Calculated properties

We ran rev-vdW-DF2 on the reaction CH3CO* → CH3C* + O* on Ir(100) and found that its C-O distance in the transition state (breaking bond) is 1.99 Å, its magnitude of the transition state's imaginary frequency (rigid slab) is 419 cm-1, its net Bader charge on the adsorbate in the transition state is -0.73 e and its zero-point correction to the forward barrier is -0.05 eV.

When the elementary step CH₃OH* → CH₃* + OH* on Ru(0001) at an O precoverage of 5.9 nm⁻² (surface cell area 1.02 nm²) is calculated with rev-vdW-DF2, the C-O distance in the transition state (breaking bond) is 2.13 Å, the magnitude of the transition state's imaginary frequency (rigid slab) is 513 cm-1, the net Bader charge on the adsorbate in the transition state is -0.16 e and the zero-point correction to the forward barrier is -0.16 eV.